Simulation summary

Crystal  Symmetry  Case  Theory  Remark  Result
hydroxylated anatase TiO2(001) surface (4.7 terminal OH/nm²)  -  Ti atom (in Br3Ti; bonded to 3 Br, and to 2 O of the surface) of the adsorbed product of the step O-H* + TiBr4 → O-TiBr3* + HBr, areal coverage of 0.78 per square nanometer  HSE06 ΔSCF on r2SCAN+rVV10 geometries  not checked against measurements; the real surface's full reconstruction is left out; the product may have lower forms; less sure for a transition metal in a compound  ΔEB(Ti 2p3/2) relative to Ti bound to 4 Br in TiBr4(g) -0.99 eV
cubic Cu (copper)  Fm-3m, no. 225  substitutional-interstitial V-N pair (V on the Cu site), cell with 108 lattice sites, defect–defect distance 3.04 Å, 3 bridging host atoms, N 6-fold coordinated to Cu  DFT (r2SCAN)  -  V magnetic moment 2.18 μ_B; N magnetic moment 0.02 μ_B
amorphous mixed oxide of indium, gallium and zinc in the atomic proportions 5:1:6  -  O atom (bonded to 2 In and 2 Zn; 2.70 Å from the defect) at interstitial H (charge -1; as H on metal; nearest metals Zn at 1.6 Å, Zn at 1.7 Å, In at 3.1 Å, In at 3.4 Å and Zn at 3.4 Å)  DFT (r2SCAN)  not checked against measurements; a learned potential made the glass; usually not the lowest form at this charge; includes a lasting rearrangement of the glass; without the cell's charged background, about 0.2 eV higher per unit of positive charge; with the core hole its sign may differ  initial-state contribution to the O 1s binding energy shift from the average over O atoms in the defect-free film -0.02 eV; ΔEB(O 1s, initial state) with respect to the same site in the defect-free cell -0.29 eV
hexagonal WC (tungsten monocarbide)  P-6m2, no. 187  iridium impurity atoms dissolved, chemical potentials bounded by the elemental phases or spontaneous vacancy formation, competing compounds not considered  PBEsol on r2SCAN geometries  the same calculation in r2SCAN missed its lab check; this route is in doubt  activation energy for C-vacancy-mediated diffusion at equilibrium under W-rich conditions, referenced to the most stable site 10.44 eV; equilibrium activation energy Q for diffusion via C vacancies in the C-rich limit, measured from its lowest-energy site 11.91 eV